Simulation summary

When the (001) surface of Ni3In4 (C2/m) (14.7 Å film) is calculated with r²SCAN, the density of states N(E) averaged over approximately EF ± 0.2 eV is 0.550 states/eV per atom.